DFT results

crystal; space group; system; method; remark; result
Mg3PdZn2; P4/mmm; -; r²SCAN; -; "density of states within about 0.2 eV of the Fermi energy 0.265 states/eV per atom; intraband plasma frequency ωp (isotropic average) 7.125 eV; intraband plasma frequency ωp (E ∥ ab) 7.332 eV; intraband plasma frequency ωp (E ∥ c) 6.690 eV; direction-averaged ρλ 11.60 10⁻¹⁶ Ω m²; basal-plane ρλ 11.24 10⁻¹⁶ Ω m²"
PtRh₂Co; I-4m2; -; GGA-PBEsol; without LO-TO splitting; highest-frequency Γ mode without LO–TO splitting 237 cm^-1
NaGeAs; R3m; -; r²SCAN; -; atomic volume 23.4 Å³ per atom
GaAl2BN4; I-4; at 8 GPa; HSE06+BSE; -; refractive index at 589 nm including excitonic effects 2.265
InCu₃Ba; I4mm; on the lattice of BaAg3In; r²SCAN; -; density of states within about 0.2 eV of the Fermi energy 0.429 states/eV per atom
Nb₂LuLaO₈; I-4; -; GGA-PBEsol; without LO-TO splitting; highest-frequency Γ mode without LO–TO splitting 788 cm^-1
Sn₄NiIr; R-3m; -; r²SCAN; -; lowest Γ-point phonon frequency excluding acoustic modes (imaginary reported as negative) 65.64 cm^-1
Co₂Gd₂Si₅Ge; Amm2; -; PET-OMat-S (machine-learned potential); without LO-TO splitting; highest-frequency Γ mode without LO–TO splitting 402 cm^-1
HfZr3CN3; P3m1; -; SevenNet-l3i5 (machine-learned potential); -; lowest Γ-point phonon frequency excluding acoustic modes (imaginary reported as negative) 91.69 cm^-1
Y₂S; P4/nmm; -; r²SCAN; -; "density 4.500 g/cm³; average nearest-neighbor distance 2.725 Å; lattice parameter along the a axis 3.916 Å; lattice parameter c 10.10 Å; mean first-shell distance at the Y site 2.760 Å"
Mn₂SiSe₄; Cmmm; -; HSE; -; atomic volume 21.9 Å³ per atom
ordered Sr₀.₅Ca₀.₅O; I4₁/amd; -3% uniaxial strain along [110]; r²SCAN; -; "elastic strain energy 7.330 meV atom⁻¹; longitudinal stress in uniaxial tension (+) or compression (−) -5.087 GPa"
NiCuAg₈; Cmmm; -3% biaxial strain in the (001) plane; GGA-PBEsol; without LO-TO splitting; highest-frequency Γ mode without LO–TO splitting 225 cm^-1
TiSiC₂; P-4m2; at 3 GPa; BEEF-vdW; -; theoretical Eg (direct) 0.536 eV
PbLi₂I₄; C2/m; -; GGA-PBEsol; without LO-TO splitting; highest-frequency Γ mode without LO–TO splitting 306 cm^-1
Zn₂MgS₃; I-4m2; at 2 GPa; vdW-DF3-opt1; -; atomic volume 19.8 Å³ per atom